DFT results

surface reaction N₂H₄(ads) + F(ads) → NH₂NH(ads) + HF(ads) on Mo(110) bearing 10.7 preadsorbed F per nm², slab cell with a surface area of 1.12 nm² | RPBE//rev-vdW-DF2 (remark: the layer has a lower arrangement that the search missed; the layer rearranges into a higher form than its reference, and a lower one may exist) | coverage-induced shift of the transition-state energy from its clean-surface value, both relative to the gas phase: 0.44 eV
a free-standing (001) film of 4 cation layers cut from antipolar orthorhombic (Pbca) ZrO2, indexed on a 10.1 × 5.3 × 5.1 Å cell, bare | r2SCAN+rVV10 (remark: not checked against measurements; it may have no barrier to the lower form; only metastable) | average nearest-neighbour bond length in cation plane 1 counted inwards from the surface (mean of upper and lower faces): 2.065 angstrom | average nearest-neighbour bond length in cation plane 2 counted inwards from the surface (mean of upper and lower faces): 2.148 angstrom